Within r²SCAN, the Al adatom on the Al termination of I4/mmm-Al4Ca(101) (ideal cut, lowest-energy termination) (remark: not checked against measurements; this ideal face wouldn't be stable in equilibrium) is found to have an effective formation energy with chemical potentials set by the stoichiometric bulk crystal at 300 °C of -0.17 eV.
Within RPBE, Ru on Al's site paired with one Al vacancy in RuAl [Pm-3m] (remark: the same calculation in r2SCAN missed its lab check on diffusion in compounds; its lowest form is Ru vacancy plus 2 × Ru on Al's site; uses lower magnetic states in which it wasn't relaxed) is found to have an effective energy of formation of the defect at 300 °C, stoichiometric crystal of 2.82 eV.
Within GGA-PBEsol, a single Ru adatom on the Si-terminated surface of the CsCl-type RuSi(210) slab (ideal cut, lowest-energy termination) (remark: not checked against measurements; uses lower magnetic states in which it wasn't relaxed; this ideal face wouldn't be stable in equilibrium) is found to have an effective formation energy with chemical potentials set by the stoichiometric bulk crystal at 300 °C of 1.05 eV.
An Al vacancy in PtAl [P213, No. 198] was studied in r²SCAN (remark: this method missed its lab check on diffusion in compounds), where its effective energy of formation of the defect at 300 °C, stoichiometric crystal equals 1.65 eV.
Within RPBE, the Si vacancy on Si-terminated FeB-type TiSi(110) (top atoms shifted to the lowest form found in the cut's own cell) (remark: not checked against measurements; uses lower magnetic states in which it wasn't relaxed; this form of the face wouldn't be stable in equilibrium) is found to have an effective formation energy with chemical potentials set by the stoichiometric bulk crystal at 300 °C of 0.14 eV.
V_Zr-V_Al divacancy in ZrAl [Cmcm, No. 63] was studied in GGA-PBEsol (remark: the same calculation in r2SCAN missed its lab check on diffusion in compounds), where its effective energy of formation of the defect at 300 °C, stoichiometric crystal equals 4.36 eV.
Within GGA-PBEsol, the Mo vacancy on Al/Mo-terminated A15 Mo3Al(211) (ideal cut, lowest-energy termination) (remark: not checked against measurements; this ideal face wouldn't be stable in equilibrium) is found to have an effective formation energy with chemical potentials set by the stoichiometric bulk crystal at 300 °C of 0.31 eV.
the Al adatom on Al/Y-terminated C15 Al2Y(111) (ideal cut, lowest-energy termination) was studied in GGA-PBEsol (remark: not checked against measurements; this ideal face wouldn't be stable in equilibrium), where its effective formation energy with chemical potentials set by the stoichiometric bulk crystal at 300 °C equals 1.10 eV.
the Nb vacancy on Al/Nb-terminated D022 Al3Nb(112) (ideal cut) was studied in GGA-PBEsol (remark: not checked against measurements; uses lower magnetic states in which it wasn't relaxed), where its effective formation energy with chemical potentials set by the stoichiometric bulk crystal at 300 °C equals 0.32 eV.
Within RPBE, the Si atom adsorbed on the Si-terminated C40-NbSi2(10-11) surface (ideal cut) (remark: not checked against measurements; its lowest form is Si vacancy plus 2 × Si adatom; may depend on the cell's size; may not be converged with the cell's size; uses lower magnetic states in which it wasn't relaxed; another, rearranged cut of this plane is lower; this ideal face wouldn't be stable in equilibrium) is found to have an effective formation energy with chemical potentials set by the stoichiometric bulk crystal at 300 °C of -0.55 eV.
A Lu vacancy in Al2Lu [Fd-3m, No. 227] was studied in RPBE (remark: the same calculation in r2SCAN missed its lab check on diffusion in compounds), where its effective energy of formation of the defect at 300 °C, stoichiometric crystal equals 1.71 eV.
the Y vacancy on Al/Y-terminated D019 Al3Y(10-10) (ideal cut, lowest-energy termination) was studied in GGA-PBEsol (remark: not checked against measurements), where its effective formation energy with chemical potentials set by the stoichiometric bulk crystal at 300 °C equals 0.83 eV.
Within RPBE, a Ti interstitial in TiSi2 [Fddd, No. 70] (with a the shortest axis and c the longest) (remark: not checked against measurements) is found to have an effective energy of formation of the defect at 300 °C, stoichiometric crystal of 3.80 eV.
Within GGA-PBEsol, the Si atom adsorbed on Si–Ta-terminated C40-TaSi2(11-20) (ideal cut, lowest-energy termination) (remark: not checked against measurements; this ideal face wouldn't be stable in equilibrium) is found to have an effective formation energy with chemical potentials set by the stoichiometric bulk crystal at 300 °C of -0.33 eV.
Within GGA-PBEsol, an Al vacancy in Cu3Al [Pmmn, No. 59] (with the a axis shorter than b) (remark: the same calculation in r2SCAN missed its lab check on diffusion in compounds; its lowest form is Cu vacancy plus Cu on Al's site) is found to have an effective energy of formation of the defect at 300 °C, stoichiometric crystal of 1.41 eV.
Within RPBE, a vacant Si site on the Si-terminated (011) facet of PdSi (structure type MnP) (ideal cut, lowest-energy termination) (remark: not checked against measurements; this ideal face wouldn't be stable in equilibrium) is found to have an effective formation energy with chemical potentials set by the stoichiometric bulk crystal at 300 °C of 0.22 eV.
V_Os-V_Al divacancy in Os2Al3 [I4/mmm, No. 139] was studied in r²SCAN (remark: this method missed its lab check on diffusion in compounds; uses lower magnetic states in which it wasn't relaxed), where its effective energy of formation of the defect at 300 °C, stoichiometric crystal equals 3.41 eV.
Within GGA-PBEsol, the Sc adatom on Al-terminated L12 Al3Sc(110) (ideal cut, lowest-energy termination) (remark: not checked against measurements; its lowest form is Sc on Al's site plus Al adatom) is found to have an effective formation energy with chemical potentials set by the stoichiometric bulk crystal at 300 °C of 0.82 eV.
Ni_Si–V_Si defect complex in Ni2Si [Pnma, No. 62] was studied in GGA-PBEsol (remark: the same calculation in r2SCAN missed its lab check on diffusion in compounds), where its effective energy of formation of the defect at 300 °C, stoichiometric crystal equals 2.07 eV.
Within GGA-PBEsol, Y_Si–V_Si defect complex in YSi [Cmcm, No. 63] (remark: the same calculation in r2SCAN missed its lab check on diffusion in compounds) is found to have an effective energy of formation of the defect at 300 °C, stoichiometric crystal of 5.40 eV.
Within r²SCAN, the Si vacancy on Si-terminated fluorite CoSi2(111) (ideal cut, lowest-energy termination) (remark: not checked against measurements; this ideal face wouldn't be stable in equilibrium) is found to have an effective formation energy with chemical potentials set by the stoichiometric bulk crystal at 300 °C of 1.35 eV.
Ca on Si's site paired with one Si vacancy in CaSi [Cmcm] was studied in RPBE (remark: the same calculation in r2SCAN missed its lab check on diffusion in compounds; uses lower magnetic states in which it wasn't relaxed), where its effective energy of formation of the defect at 300 °C, stoichiometric crystal equals 3.38 eV.
Within r²SCAN, a single Ni adatom on the Si-terminated surface of the MnP-type NiSi(101) slab (top atoms shifted to the lowest form found in the cut's own cell) (remark: not checked against measurements; may depend on the cell's size; this form of the face wouldn't be stable in equilibrium) is found to have an effective formation energy with chemical potentials set by the stoichiometric bulk crystal at 300 °C of 0.17 eV.
Within GGA-PBEsol, the Si adatom on Si/Ti-terminated Mn5Si3-type Ti5Si3(0001) (ideal cut, lowest-energy termination) (remark: not checked against measurements; uses lower magnetic states in which it wasn't relaxed) is found to have an effective formation energy with chemical potentials set by the stoichiometric bulk crystal at 300 °C of 1.18 eV.
Within r²SCAN, an Al interstitial in Al2Sc [Fd-3m, No. 227] (remark: not checked against measurements) is found to have an effective energy of formation of the defect at 300 °C, stoichiometric crystal of 3.95 eV.
Sc_Al–V_Al defect complex in ScAl [Pm-3m, No. 221] was studied in RPBE (remark: the same calculation in r2SCAN missed its lab check on diffusion in compounds), where its effective energy of formation of the defect at 300 °C, stoichiometric crystal equals 1.51 eV.
Within GGA-PBEsol, the Hf adatom on Hf/Si-terminated C49 HfSi2(001) (ideal cut) (remark: not checked against measurements; its lowest form is Hf on Si's site plus Si adatom; uses lower magnetic states in which it wasn't relaxed; this ideal face wouldn't be stable in equilibrium) is found to have an effective formation energy with chemical potentials set by the stoichiometric bulk crystal at 300 °C of 2.18 eV.
Within GGA-PBEsol, Al vacancy in Ni2Al3 [P-3m1] (remark: the same calculation in r2SCAN missed its lab check on diffusion in compounds) is found to have an effective energy of formation of the defect at 300 °C, stoichiometric crystal of 2.88 eV.
the hafnium vacancy on the Hf/Si-terminated (101) face of Hf2Si in the CuAl2 structure (ideal cut, lowest-energy termination) was studied in r²SCAN (remark: not checked against measurements; may include the magnetism of the slab's underside; uses lower magnetic states in which it wasn't relaxed; this ideal face wouldn't be stable in equilibrium), where its effective formation energy with chemical potentials set by the stoichiometric bulk crystal at 300 °C equals 0.53 eV.
A Rh interstitial in Rh2Si [Pnma, No. 62] was studied in GGA-PBEsol (remark: not checked against measurements), where its effective energy of formation of the defect at 300 °C, stoichiometric crystal equals 4.32 eV.
Within GGA-PBEsol, the Zr vacancy on Al-terminated D023 Al3Zr(103) (ideal cut, lowest-energy termination) (remark: not checked against measurements; its lowest form is Al vacancy plus Al on Zr's site; this ideal face wouldn't be stable in equilibrium) is found to have an effective formation energy with chemical potentials set by the stoichiometric bulk crystal at 300 °C of 0.52 eV.
Within r²SCAN, the Sc adatom on the CrB-type ScSi(010) surface with mixed Sc/Si termination (ideal cut, lowest-energy termination) (remark: not checked against measurements; uses lower magnetic states in which it wasn't relaxed) is found to have an effective formation energy with chemical potentials set by the stoichiometric bulk crystal at 300 °C of 2.74 eV.